Simulation summary

r2SCAN run on amorphous In-Ga oxide (In:Ga = 1:2), Ga atom (bonded to 5 O; 3.54 Å from the defect) at an O vacancy holding two H (charge +2; as one H on metal and a hydroxyl; the missing O was bonded to 1 In and 2 Ga; nearest metals Ga at 1.8 Å, In at 2.1 Å, Ga at 2.2 Å, In at 3.3 Å and Ga at 3.6 Å) (remark: such values missed their lab check; a learned potential made the glass; the structure isn't a minimum in HSE06) finished: quadrupole interaction constant C_Q of the ⁷¹Ga nucleus = 14.3 MHz, quadrupolar asymmetry = 0.55
r2SCAN+rVV10 run on α-quartz SiO2(0001) with 9.7 geminal silanols per nm², etch step (*O)2SiF2 + MeOH(g) → (*O)SiF2(OCH3) + *OH (MeOH breaking the Si-O back bond), 1.44 nm² cell finished: zero-point energy correction to the barrier relative to the adsorbed reactant = -0.10 eV, vibrational zero-point correction to the saddle-point energy relative to the infinitely separated reactants = -0.04 eV, zero-point vibrational energy (ZPVE) correction to the pre-reaction adsorption energy = 0.06 eV, ZPE(product) − ZPE(separated reactants) = 0.05 eV
r2SCAN+rVV10//rev-vdW-DF2 run on adsorbed MoI2 on β-phase Mo2N(001) with a mixed Mo–N termination (remark: the same calculation in rev-vdW-DF2 missed its lab check; the program warned about an electronic state) finished: E_f [reference phases: Mo(s), HI(g), H2(g)] = -3.46 eV
HSE06 on r2SCAN+rVV10 geometries run on antipolar orthorhombic (Pbca) Hf0.5Zr0.5O2 with La on 6.25% of the cation sites and compensating vacancies on 1.56% of the O sites, clamped to the polar phase's (111) plane at +1% biaxial strain, in its own lowest orientation, one quasi-random Hf15Zr15La2O63 cell (remark: not checked against measurements) finished: theoretical electronic band gap (counting any defect levels) = 5.22 eV
HSE06 run on MgO, P interstitial (P_{i}), in the lowest-lying minimum on its diffusion path (remark: not checked against measurements) finished: relaxation volume of the defect with charge -1, electron chemical potential at the VBM = 35.6 Å3, defect relaxation volume in charge state -1 at EF = E_CBM = 25.3 Å3
HSE06 run on beta-Ga2O3, Mo-for-Ga substitution (Mo_{Ga}), lowest-energy configuration for each charge state (remark: the supercell may bias an open shell's anisotropy; not checked against measurements) finished: defect level E(+2/+1) − Ev, hydrostatic strain with ΔV/V₀ = -1.5% = 2.073 eV, defect level E(+2/+1) − Ev, hydrostatic strain with ΔV/V₀ = +1.5% = 2.063 eV, defect level E(+2/+1) − Ev, (001) biaxial strain of -2% = 2.101 eV, defect level E(+2/+1) − Ev, (001) biaxial strain of +2% = 1.944 eV, Fermi level above EV at which the stable charge state changes between +2 and +1, at -1% strain under uniaxial stress along [100] = 2.092 eV, Fermi level above EV at which the stable charge state changes between +2 and +1, at +1% strain under uniaxial stress along [100] = 2.040 eV
LAK on r2SCAN geometries run on amorphous In-Ga oxide (In:Ga = 1:1), O atom (neighbours Ga at 1.85 Å (which has 4 O), Ga at 1.86 Å (3 O), In at 2.19 Å (5 O); 2.88 Å from the defect) at an O vacancy (charge +1; the missing O was bonded to 3 Ga; nearest metals Ga at 1.8 Å, Ga at 2.0 Å, Ga at 2.5 Å, In at 3.4 Å and Ga at 3.9 Å) (remark: a learned potential made the glass; it may ionize in a larger cell; this form is never the stable one in HSE06) finished: s-like net spin within the atom's PAW radius = 0.010 electrons, on-site p spin magnetisation within the PAW radius = 0.042 electrons
transition-state theory on RPBE//r2SCAN+rVV10 run on otherwise adsorbate-free Al0.25Ga0.75N(10-10) surface, reaction Mg(C5H5)2(g) + NH2* → NH(MgC5H5)* + C5H6(g) (exchange with a surface group; the two bonds swap partners) at a surface Ga atom, H bonded to a neighbouring N, A = 1.29 nm² per cell (remark: not checked against measurements; a higher saddle may lie on the way; crowded by its periodic images; one random arrangement of the alloy; the saddle covers only a later part of the step) finished: log10 k (s⁻¹) for barrier crossing from the initial state of the path, 700 °C = 5.5, log10 k (s⁻¹) for barrier crossing from the initial state of the path, 900 °C = 6.8, log10 k (s⁻¹) for barrier crossing from the initial state of the path, 1100 °C = 7.8
r2SCAN+rVV10 run on unsupported 5-cation-layer (111) slab cleaved from ferroelectric o-HfO2 (Pca21), polar axis: c, biaxial strain: -3%, adsorbates per 42 Å² cell: 1 OH⁻ (positive face) + 1 H⁺ (negative face) (remark: not checked against measurements) finished: average bond length d_avg of O coordinated to 3 metal atoms at the surface with positive polarization charge = 2.14 Å, avg. Bader charge of O (CN = 3, +P surface) = -1.32 e, average bond length d_avg of O coordinated to 4 metal atoms at the surface with positive polarization charge = 2.15 Å, avg. Bader charge of O (CN = 4, +P surface) = -1.33 e, mean length of the bonds from OH to its 2 coordinating metal ions at the positive polar termination = 2.21 Å, average QTAIM charge of OH with 2 cation neighbors at the surface with positive polarization charge = -0.69 e
PBEsol run on Si-substituted Hf0.5Zr0.5O2 (monoclinic, P21/c) with a Si cation fraction of 3.12%, relaxed lattice parameters and positions (zero stress), one Zr16Hf15SiO64 SQS, no configurational averaging (remark: not checked against measurements) finished: direction-averaged optical permittivity = 5.09
PBE0-D3(BJ)//ωB97X-D3(BJ) run on S⁻ production by DEA to gas-phase MnS2 with MnS as the neutral fragment (remark: not checked against measurements) finished: thermochemical threshold at 0 K = 0.87 eV
optB88-vdW//rev-vdW-DF2 run on CH3C(CH3)CH3* → CH3C(CH2)CH3* + H* on Ru/Si-terminated RuSi(110) with the CsCl structure (remark: the same calculation in rev-vdW-DF2 missed its lab check) finished: reaction barrier measured from the adsorbed reactant = 0.66 eV
PBEsol (partly with r2SCAN force constants) + T-matrix and Boltzmann transport run on OZn, Ta-for-Zn substitution (Ta_{Zn}), charge state +3, free-carrier scattering neglected, defect concentration 1 × 10²⁰ cm⁻³ (remark: the same calculation in r2SCAN missed its lab check on dopants that give free carriers; the defect's scattering is probably a little low) finished: lattice thermal conductivity perpendicular to the c axis at room temperature = 19.5 W m⁻¹ K⁻¹, lattice thermal conductivity along the c axis at room temperature = 19.1 W m⁻¹ K⁻¹
HSE06 on r2SCAN geometries run on GaN (space group #186), Cd_Ga at the (10-10) IDB* inversion domain boundary, net charge -1 e (remark: not checked against measurements) finished: segregation energy at the site closest to the fault plane (negative = bound) = -0.051 eV
ωB97X-D3(BJ) run on gaseous CHF2CHF⁻, singlet, in loosely held pieces, anion of: 1,2,2-trifluoroethyl radical finished: ZPVE = 0.980 eV, minimum harmonic frequency ω_min = 92 1/cm, maximum harmonic vibrational wavenumber = 3204 1/cm
RPBE at r2SCAN's lattice run on rutile O2Ti, H–vacancy defect pair (H_{i}–V_{O}), charge +1, C2v symmetry, local vibrational mode: the highest of 2 (remark: the perfect host has unstable modes in r2SCAN; the H fills the vacancy) finished: ω_harm (78-site cell, 1 k-point) = 1169 1/cm
r2SCAN+rVV10 run on (010) 180° domain wall in orthorhombic Pca21 ZrO2, with the tetragonal pattern reversed and the polar layers shifted by half a cell, strained across the polar axis by -3% along a and 0% along b finished: ⟨d(Zr)⟩ in the domain interior = 2.146 Å, mean Zr bond length at the domain wall = 2.173 Å
B3LYP-D4/C-PCM run on first transition state in the aqueous cleavage of the Si-N bond of Si(OH)3-N(SiH3)2 (a cluster model of silicon nitride) by F⁻ with NH4⁺, 3 further explicit waters, etchant at 1 mol/L, its parts already together, associative path; at this point: Si-F forms finished: internuclear distance of the scissile Si–N bond to the leaving group = 1.733 Å, imaginary frequency magnitude = 127 1/cm, forming Si–F bond distance = 2.172 Å, angle of the bond being formed to the leaving-group bond = 83 deg
r2SCAN+rVV10 run on Cl-covered Ag(111) at a coverage of 13.9 Cl atoms/nm², starting from the clean surface, reaction Cl(g) → Cl(surface), cell area 0.86 nm² (remark: this method missed its lab check; a rebuilt layer, which a real surface needn't reach) finished: average reaction energy from zero to this coverage = -2.83 eV
PBEsol run on tetragonal (P42/nmc) HfO2 with Gd on 6.25% of the cation sites, Ce on 3.12% of the cation sites and compensating vacancies on 1.56% of the O sites, stress-free, one quasi-random Hf29Gd2CeO63 cell (remark: the same calculation in r2SCAN+rVV10 missed its lab check; the tetragonal cell is distorted, and is tetragonal only on average; the cell is held, and may deform if free; linear only in small fields) finished: average clamped static dielectric constant = 37.6, ε_min^S (static, smallest principal value) = 23.4, intermediate principal value of the clamped static dielectric tensor = 39.0, maximum principal value of the clamped static dielectric tensor (constant strain) = 50.2
LAK ΔSCF on r2SCAN geometries run on amorphous indium gallium zinc oxide with an atomic ratio of In:Ga:Zn = 5:1:6, O atom (of a hydroxyl; neighbours Zn at 2.03 Å (which has 4 O), In at 2.29 Å (5 O); H at 0.988 Å; 0.99 Å from the defect) at interstitial H (charge -1; as a hydroxyl; nearest metals In at 2.6 Å, Zn at 2.6 Å, In at 2.7 Å, Zn at 2.7 Å and In at 2.8 Å) (remark: a learned potential made the glass; the structure isn't a minimum in HSE06; it may ionize in a larger cell; metals trap two of the electrons, and in HSE06 such forms are almost never as stable as charge +1; without the cell's charged background, about 0.2 eV higher per unit of positive charge) finished: O 1s XPS binding energy shift vs. the mean over O atoms in the defect-free film = 0.62 eV
PBEsol run on P42/nmc tetragonal HfO2, Al on 6.25% of cation sites, compensating O vacancies on 1.56% of O sites, film constrained in plane to the (111) net of the polar phase, biaxially strained by 0%, own lowest-energy orientation, alloy modeled by one Hf30Al2O63 SQS (remark: not checked against measurements; the tetragonal cell is distorted, and is tetragonal only on average) finished: direction-averaged optical permittivity = 5.01
a mean-field microkinetic model on optB88-vdW//rev-vdW-DF2 (worse than guessing on published processes) run on thermal ALD of Mo on Mo(110) from Mo(acac)3, then O2, then NH3, doses: 10 Pa for 2 s then 100 Pa for 10 s then 100 Pa for 10 s, with 5 s purges, acac: acetylacetonate (remark: this model missed its lab check; the precursor already loosens a ligand as it lands; the model has no sink for the precursor's carbon, so any that stays limits growth; saturation is unsure, as dense layers rebuild the surface; self-limited growth, with solid MoO2 favoured) finished: net Mo gain per ALD cycle at a substrate temperature of 400 °C = 1.2 atoms/nm²
r2SCAN + transition-state theory with a kT/h prefactor run on silicon dangling bond with two Si neighbors and one O neighbor, near the interface of a HfO2/SiO2 bilayer on Si(001), 0.6 Å into the Si from interface 1, the upper (001) face of Si against SiO2, total charge 0, reaction: Si-H → bare Si + H on a nearby anion (remark: one path at one site in one model; the same calculation in HSE06 missed its lab check) finished: decadic logarithm of the forward rate constant in 1/s, corrected for zero-point energy, at 125 °C = -30.0, decadic logarithm of the forward rate constant in 1/s, corrected for zero-point energy, at 400 °C = -12.2